First-principles data

HLE17 predicts that C$_{7}$H$_{4}$F$_{2}$Se in P2$_{1}$/m (1 GPa) (remark: doubtful) has a hole effective mass m$_{h}$* harmonically averaged over directions of 7.491 m_e.
GGA-PBEsol predicts that MnTeS$_{2}$ in R$\bar{3}$m (remark: doubtful) has a magnetocrystalline anisotropy energy E$_{MCA}$ (positive favors an easy axis) of -0.135 meV atom⁻¹.
r²SCAN predicts that NiMoCl$_{6}$ in R$\bar{3}$ has a net magnetization of 0.00 Bohr magnetons per atom.
r²SCAN gives W$_{2}$MoCo$_{2}$Ni$_{7}$ in C2/m (biaxial ε$_{∥}$ = -1.5%, (010) plane) a distance from tungsten to the furthest atom in its first coordination sphere of 2.631 Å and an out-of-plane strain normal to (010) of 1.487 %.